Simulation summary

WN2 (tungsten dinitride) (No. 227), (001) in-plane biaxial strain of +2.4%
functional: r2SCAN
E_strain: 9.454 meV per atom
average in-plane stress (tensile positive): 2.521 GPa

As2BiGa4P (No. 82), (110) in-plane biaxial strain of +0.8%
functional: AM05
E_strain: 1.246 meV per atom
average in-plane stress (tensile positive): 1.009 GPa

Br2ClY (No. 12), (001) in-plane biaxial strain of +0.75%
functional: LDA
E_strain: 0.391 meV per atom
average in-plane stress (tensile positive): 0.265 GPa

ZnO (zinc(II) oxide), (10-10) in-plane biaxial strain of -2.4%
functional: LDA
E_strain: 7.740 meV per atom
average in-plane stress (tensile positive): -4.388 GPa

Ba4BrI4P (No. 12), (100) in-plane biaxial strain of +1.6%
functional: PET-OMat-S (machine-learned potential)
E_strain: 2.267 meV per atom
average in-plane stress (tensile positive): 0.460 GPa

Ag2BeGeS4 (No. 82), [110], [001] shear strain component = +2.25%
functional: mBEEF
E_strain: 0.894 meV per atom
τ: 0.700 GPa

Cd4S3SeTe2Zn2 (No. 5), (001) in-plane biaxial strain of -3%
functional: Stillinger-Weber (force field)
E_strain: 13.16 meV per atom
average in-plane stress (tensile positive): -2.792 GPa

Ag2GeTe4Zn (No. 82), [100], [001] shear strain component = +2.4%
functional: PBEsol
E_strain: 1.241 meV per atom
τ: 0.561 GPa

ordered MgHf0.5Zr0.5N2 (No. 10), under biaxial strain of +3.6% in the (010) plane, other dimensions fixed
functional: MS1
E_strain: 38.52 meV per atom
average in-plane stress (tensile positive): 14.64 GPa

CSi6Sn (No. 111), (001) in-plane biaxial strain of +2.4%
functional: r2SCAN
E_strain: 10.84 meV per atom
average in-plane stress (tensile positive): 3.794 GPa

chalcopyrite AgGaSe2 (I-42d), +2.4% uniaxial strain along [110], other dimensions held
functional: optB86b-vdW
E_strain: 3.570 meV per atom
axial stress under uniaxial loading (tensile positive): 1.961 GPa

ZnTe (zinc telluride) (No. 181), under biaxial strain of +2.4% in the (11-20) plane, other dimensions fixed
functional: r2SCAN
E_strain: 11.53 meV per atom
average in-plane stress (tensile positive): 2.817 GPa

CGe5 (No. 4), +3% [010] uniaxial strain
functional: HISS
remark: doubtful: it relaxed to a cell whose proportions differ from the given one's by over 8%
E_strain: 4.594 meV per atom
axial stress under uniaxial loading (tensile positive): 3.025 GPa

MgV2O6 (magnesium metavanadate) (No. 12), -3.6% [100] uniaxial strain, lateral dimensions fixed
functional: r2SCAN
remark: doubtful: a label or description may not fit the structure that was computed
E_strain: 3.465 meV per atom
axial stress under uniaxial loading (tensile positive): -2.499 GPa

stannite-type Cu2HgS4Sn, +1% [110] uniaxial strain
functional: r2SCAN
E_strain: 0.488 meV per atom
axial stress under uniaxial loading (tensile positive): 0.739 GPa

B20 nickel monosilicide, +1.2% [001] uniaxial strain
functional: PET-MAD-S 1.6 (machine-learned potential)
E_strain: -0.038 meV per atom
axial stress under uniaxial loading (tensile positive): -0.065 GPa